Computed values

Ca2SmTaO6 in Pc
functional: r2SCAN
shortest Ta–O bond length: 1.98 Å
shortest Ca–O bond length: 2.25 Å
shortest Sm–O bond length: 2.29 Å

C14H14Br4O5 in P-1
functional: r2SCAN+rVV10
shortest H–O bond length: 0.97 Å
shortest C–H bond length: 1.08 Å
shortest C–O bond length: 1.34 Å
nearest-neighbour C–C distance: 1.38 Å
shortest C–Br bond length: 1.89 Å

Tl2BiInBr6 in R3
functional: r2SCAN+rVV10
shortest Bi–Br bond length: 2.82 Å
shortest In–Br bond length: 3.15 Å
shortest Tl–Br bond length: 3.31 Å

Sr2MnPd3Sb4 in P-4m2
functional: r2SCAN
shortest Pd–Sb bond length: 2.68 Å
shortest Mn–Sb bond length: 2.74 Å
shortest Sr–Sb bond length: 3.51 Å